First-principles data

- intermetallic SrIrCu2 in R3m: r2SCAN mean interband ε2 from 800 to 2500 nm 19
- SrLaSe2 in P4/mmm: r²SCAN+rVV10 mean interband ε2 from 800 to 2500 nm 0.65
- intermetallic SrPt3Bi3 in P63/m: r²SCAN+rVV10 mean interband ε2 from 800 to 2500 nm 30
- rhodium tantalum germanide Rh2TaGe in I4/mmm: r2SCAN mean interband ε2 from 800 to 2500 nm 27
- Al2CuIr2PdTi2 in P-4m2: r2SCAN mean interband ε2 from 800 to 2500 nm 22
- intermetallic ZrTi4Mn5 in P4/mmm: r2SCAN mean interband ε2 from 800 to 2500 nm 40
- TiIrAu in C2/m: r2SCAN mean interband ε2 from 800 to 2500 nm 29
- scandium zinc germanide Sc2ZnGe2 in P4/mbm: r2SCAN mean interband ε2 from 800 to 2500 nm 25